We ran DFT-r2SCAN on monoclinic Ag2Au5Zn3 (C2/c, No. 15) and found that its states at the Fermi level per eV per atom of its element (Ag 4d) is 0.037, its states at the Fermi level per eV per atom of its element (Au 5d) is 0.063 and its states at the Fermi level per eV per atom of its element (Zn 3d) is 0.005.